DFT results

With rev-vdW-DF2//r2SCAN+rVV10, we obtain for the etch step F2(g) → 2 F (each on 2 Sr) (F2 breaking its F-F bond) on pristine SrO-terminated (001) facet of SrTiO3 in its tetragonal phase (in-plane supercell area: 1.21 nm2) (remark: not checked against measurements) a reaction energy (from the separated reactants to the product) of -4.28 eV.

Calculations on manganese incorporated on the titanium sublattice (MnTi) in anatase (TiO2) (charge +1, spin 2, about Cs symmetry, nucleus: Mn with 6 O at 1.84 to 1.94 Å, part of the defect and with the most spin) with PBEsol on HSE06 geometries (remark: transition-metal guests' couplings missed their lab check; a lower, rearranged state exists; a state with opposed spins is lower; the ground state is unsure; not a gapped ground state in this method; the orbital term is left out, and may be large) yield an isotropic ⁵⁵Mn hyperfine coupling a of -93.1 MHz and an axial ⁵⁵Mn hyperfine coupling b (A∥ = a + 2b) of 1.74 MHz.

With r²SCAN, we obtain for a freestanding 0.39-nm-thick (101)-oriented thin film of tetragonal Ta2Si (I4/mcm) (6 atomic layers thick, terminated on each side by Ta 0.34 Å above the next Si plane before relaxation, current in the [1-1-1] direction at 300 K) (remark: not checked against measurements) a ballistic conductance per width of 2.34 G₀/nm, a ballistic conductance per cross-sectional area of 0.463 ×10¹⁵ S/m², a ratio to the bulk's ballistic conductance per area of 1.01 and a ratio to the bulk's conductivity (at the same constant relaxation time) of 0.697.

With BEEF-vdW on rev-vdW-DF2 geometries, we obtain for an ordered monolayer of the carboxylic acid C5H10O2 (R-COOH → RCOO* + H*, R = butyl, H* on a surface anion) on clean α-Al2O3(1-102) surface (2.74 molecules/nm², 2 per cell) (remark: not checked against measurements) a reaction energy per molecule (from the uncoated surface and the gas, negative if favourable) of -2.75 eV.

With PBEsol (partly with r2SCAN force constants) + T-matrix and Boltzmann transport, we obtain for C on N's site in wurtzite AlN (P63mc) (charge +5, C relaxed off the site, like an interstitial beside a vacancy, no free-carrier scattering, 1e20 defects/cm³, averaged over directions) (remark: the same calculation in r2SCAN missed its lab check on dopants that give free carriers; the defect's scattering is probably a little low) a lattice thermal conductivity at 300 K (free paths limited by boundaries to 20 nm) of 19.5 W/(m K), a lattice thermal conductivity at 300 K (free paths limited by boundaries to 100 nm) of 32.1 W/(m K) and a lattice thermal conductivity at 300 K (free paths limited by boundaries to 1000 nm) of 49.5 W/(m K).

With PBEsol, we obtain for the band of the umbrella of CH3 bonded to Si (one mode per cell) at the reacting site after the step SiH3CH3(g) → SiH3* + CH3* (at two bonded surface atoms (bare Si and bare Si)) on otherwise hydrogen-covered silicon (110) face (slab model with a cell area of 1.3 nm²) (remark: not checked against measurements; the product may have lower forms; rough, from few k-points) an infrared intensity (per cell, summed over both in-plane directions) of 4.3 km/mol.

With RPBE on r2SCAN geometries, we obtain for K substituting for Ru in amorphous Ru50Zr50 (site average) (remark: not checked against measurements; a learned potential made the glass) a substitution energy (against bulk K and bulk Ru) of 4.60 eV.

With r2SCAN+rVV10, we obtain for iron-doped 2H-WSe2 (P63/mmc) at a doping level of 6.7×10²⁰ atoms/cm³ (4.17% W-site substitution) (bulk layered crystal, periodic array of neutral dopants, at the undoped r2SCAN+rVV10 lattice, second-lowest competing form, site symmetry -6m2) (remark: not checked against measurements) an energy relative to the preferred form with site symmetry -6m2 of 0.140 eV, a mean nearest-neighbor distance of Fe of 2.431 Å, a displacement of Fe from the lattice site of 0.00 Å and a magnetic moment per dopant of 2 μB.

Calculations on an unsupported (111) nanosheet comprising 4 cationic layers of orthorhombic Pca21-Hf0.5Zr0.5O2 ([001] polar axis, Hf and Zr on alternating atomic planes, adsorption of 4 H2O per face plus transfer of 1 H⁺ from the positive to the negative face in each 45 Å² cell) with r2SCAN on r2SCAN+rVV10 geometries (remark: not checked against measurements; some molecules are loosely bound and turn easily; sensitive to the arrangement of H) yield a vacuum level at the polarization's positive face minus that at its negative face of 0.95 eV.

Calculations on a Ga atom (neighbours O at 1.81, 1.87, 1.92, 2.08 and 2.08 Å; nearest metal In at 3.06 Å; 2.73 Å from the defect) at interstitial H (charge +1; as a hydroxyl; nearest metals In at 2.5 Å, In at 2.5 Å, In at 2.7 Å, Ga at 2.7 Å and Ga at 2.7 Å) in amorphous In-Ga oxide (In:Ga = 1:2) with LAK ΔSCF on r2SCAN geometries (remark: not checked against measurements; a learned potential made the glass; without the cell's charged background, about 0.2 eV higher per unit of positive charge) yield a core-level Ga 2p binding-energy shift (relative to its element's mean in the defect-free film) of 0.10 eV.

Calculations on a Zn atom (bonded to 4 O; 3.44 Å from the defect) at an O vacancy with one H 3.1 Å away (charge -1; as H on metal; the missing O was bonded to 3 Ga; the metals nearest to the vacant site are Ga at 1.6 Å, Ga at 2.3 Å, Ga at 2.6 Å, Ga at 3.0 Å and Zn at 3.2 Å) in amorphous In-Ga-Zn oxide (In:Ga:Zn = 1:4:1) with HSE06 on r2SCAN geometries (remark: such values missed their lab check; a learned potential made the glass; it may ionize in a larger cell; metals trap two of the electrons, and in HSE06 such forms are almost never as stable as charge +1; includes a lasting rearrangement of the glass) yield a quadrupole coupling C_Q of ⁶⁷Zn of 54.7 MHz.

Calculations on Ru72Al18C10 in amorphous form (liquid-quenched) with PBEsol (remark: some light atoms bonded to each other; a learned potential made the glass) yield a shortest distance from C to the nearest C of 1.46 Å, a shortest distance from C to the nearest Al of 2.15 Å, a shortest distance from C to the nearest Ru of 1.94 Å, a shortest distance from Al to the nearest Al of 2.61 Å, a shortest distance from Al to the nearest Ru of 2.35 Å and a shortest distance from Ru to the nearest Ru of 2.33 Å.